DFT results

SevenNet-0 (machine-learned potential) predicts that Nb₂MnCoSb₂ [#160] (-3% axial strain in the [11-20] direction) has a volume of 17.8 Å^3/atom.